LAK on r2SCAN geometries gives ZnTe (F-43m) with P on 6.25% of the Te sites (1.1×10²¹ cm⁻³) (periodic array of neutral dopants, at the undoped r2SCAN+rVV10 lattice, no spin-orbit coupling) (remark: not checked against measurements) an EV − EF of 0.240 eV and a height of the conduction-band minimum (CBM) above the Fermi energy of 2.317 eV.
r2SCAN on r2SCAN+rVV10 geometries gives P3̅m1 HfS2 with N at 3.1×10²⁰ cm⁻³ on 1.04% of S sites (non-SOC calculation, bulk layered phase, ordered array of charge-neutral dopants, undoped lattice constants from r2SCAN+rVV10) (remark: not checked against measurements) a Fermi level position below the valence band maximum of the undoped host at the same hole concentration with a jellium background of 0.061 eV.
LAK on r2SCAN geometries predicts that heavily Be-doped InAlP2 (P-4m2) with 3.12% substitution on the In sublattice (3.4×10²⁰ cm⁻³) (non-SOC calculation, ordered alloy host at its undoped r2SCAN lattice constants, periodic neutral impurity array) (remark: not checked against measurements) has an EV − EF of 0.136 eV and a height of the conduction-band minimum (CBM) above the Fermi energy of 2.459 eV.
TASK on r2SCAN geometries gives SiGe:Be (F-43m, N_Be = 7.3×10²⁰ cm⁻³, 3.12% of Ge sites) (non-SOC calculation, ordered alloy host at its undoped r2SCAN lattice constants, periodic neutral impurity array) (remark: not checked against measurements) a rigid-band EV − EF of the undoped host at the same hole density of 0.501 eV and a Fermi-level DOS of the undoped crystal in the rigid-band approximation (RBA) at the same hole density p of 5e+21 per eV per cm³.
TASK on r2SCAN geometries gives GaAlAs2 (space group P-4m2) with 12.5% of the Ga atoms replaced by Zn (1.4×10²¹ cm⁻³) (non-SOC calculation, ordered alloy host at its undoped r2SCAN lattice constants, periodic neutral impurity array) (remark: not checked against measurements) a Fermi level position below the valence band maximum of the undoped host at the same hole concentration with a jellium background of 0.294 eV.
LAK on r2SCAN geometries predicts that InSb:Ca (F-43m, N_Ca = 4.5×10²⁰ cm⁻³, 3.12% of In sites) (periodic doping, neutral charge state, lattice vectors held at pristine r2SCAN+rVV10 values, SOC off) (remark: not checked against measurements) has a rigid-band EV − EF of the undoped host at the same hole density of 0.198 eV and a Fermi-level DOS of the undoped crystal in the rigid-band approximation (RBA) at the same hole density p of 3.6e+21 per eV per cm³.
TASK on r2SCAN+rVV10 geometries predicts that Nb-doped 2H-MoTe2 (P63/mmc) with 4.17% of Mo sites substituted (5.4×10²⁰ cm⁻³) (non-SOC calculation, bulk layered phase, ordered array of charge-neutral dopants, undoped lattice constants from r2SCAN+rVV10) (remark: not checked against measurements; the sampled k-points may miss some valleys) has a Fermi level position below the valence band maximum of the undoped host at the same hole concentration with a jellium background of 0.131 eV.
r2SCAN on r2SCAN+rVV10 geometries predicts that Sb-doped 2H-MoS2 (P63/mmc) with 2.08% of S sites substituted (7.7×10²⁰ cm⁻³) (non-SOC calculation, bulk layered phase, ordered array of charge-neutral dopants, undoped lattice constants from r2SCAN+rVV10) (remark: not checked against measurements) has a Fermi level position below the valence band maximum of the undoped host at the same hole concentration with a jellium background of 0.380 eV.
r2SCAN predicts that InP:Ca (F-43m, N_Ca = 6.1×10²⁰ cm⁻³, 3.12% of In sites) (periodic doping, neutral charge state, lattice vectors held at pristine r2SCAN+rVV10 values, SOC off) (remark: not checked against measurements) has an EV − EF of 0.146 eV and a height of the conduction-band minimum (CBM) above the Fermi energy of 1.280 eV.
LAK on r2SCAN geometries predicts that GaAlAs2 (space group P-4m2) with 12.5% of the Al atoms replaced by Zn (1.4×10²¹ cm⁻³) (non-SOC calculation, ordered alloy host at its undoped r2SCAN lattice constants, periodic neutral impurity array) (remark: not checked against measurements) has a rigid-band EV − EF of the undoped host at the same hole density of 0.285 eV and a Fermi-level DOS of the undoped crystal in the rigid-band approximation (RBA) at the same hole density p of 7.7e+21 per eV per cm³.
TASK on r2SCAN geometries predicts that Be-doped cubic BN (F-43m) with 6.25% of the B sites substituted (5.3×10²¹ cm⁻³) (neutral dopants arranged periodically, fixed undoped r2SCAN cell, without spin-orbit interaction) (remark: not checked against measurements; the Fermi level is uncertain) has an EV − EF of 0.454 eV and a height of the conduction-band minimum (CBM) above the Fermi energy of 5.924 eV.
TASK on r2SCAN geometries gives substitutional Si_(1−x)Zn_x (Fd-3m, x = 3.12%, [Zn] = 1.5×10²¹ cm⁻³) (neutral dopants arranged periodically, fixed undoped r2SCAN cell, without spin-orbit interaction) (remark: not checked against measurements) a Fermi level position below the valence band maximum of the undoped host at the same hole concentration with a jellium background of 0.669 eV.
TASK on r2SCAN geometries predicts that AlAs:Mg (F-43m, N_Mg = 6.8×10²⁰ cm⁻³, 3.12% of Al sites) (neutral dopants arranged periodically, fixed undoped r2SCAN cell, without spin-orbit interaction) (remark: not checked against measurements) has an EV − EF of 0.124 eV and a height of the conduction-band minimum (CBM) above the Fermi energy of 2.551 eV.
HSE06 on r2SCAN geometries gives GaAlAs2 (space group P-4m2) with 6.25% of the As atoms replaced by C (1.4×10²¹ cm⁻³) (non-SOC calculation, ordered alloy host at its undoped r2SCAN lattice constants, periodic neutral impurity array) (remark: not checked against measurements) an EV − EF of 0.264 eV and a height of the conduction-band minimum (CBM) above the Fermi energy of 1.995 eV.